Computed values

Compound & Case & Theory & Remark & Standard deviation over sites of the transition level above valence band (0/-1) [eV] \\
\hline
amorphous InGaZnO4 & Li on Zn's site & DFT-HSE06 & this method failed its lab check; a learned potential made the glass & 0.17 \\